First-principles data

RPBE ΔSCF on r2SCAN+rVV10 geometries run on Mo(110), with half a layer of O in threefold hollows (2×1), C atom (bonded to 3 H and N; one of 4 alike) of intact adsorbed SiMe2(NMe2)2, coverage 0.89 per nm² (remark: not checked against measurements) finished: core-level C 1s binding-energy shift (relative to C bonded to 3 H and N in gaseous SiMe2(NMe2)2, after adding the adsorbate-free surface's work function) = -0.71 eV
r2SCAN ΔSCF on r2SCAN+rVV10 geometries run on SiO₂ (amorphous, dried, strained and exposed Si, free OH: 1.4/nm²), C atom (bonded to 2 H and 2 C; one of 2 alike) of intact adsorbed butanal, coverage = 0.69/nm2 (remark: not checked against measurements; one small patch, and a learned potential made the glass; the surface is metastable, as it has a lower form; at best metastable, as a reacted form is lower) finished: core-level C 1s binding-energy shift (relative to C bonded to 2 H and 2 C in gaseous butanal, 1.50 and 1.52 Å from its heavy neighbours) = 0.77 eV, initial-state part of the C 1s shift (relative to C bonded to 2 H and 2 C in gaseous butanal, 1.50 and 1.52 Å from its heavy neighbours) = 1.55 eV, final-state (screening) part of the C 1s shift (relative to C bonded to 2 H and 2 C in gaseous butanal, 1.50 and 1.52 Å from its heavy neighbours) = -0.78 eV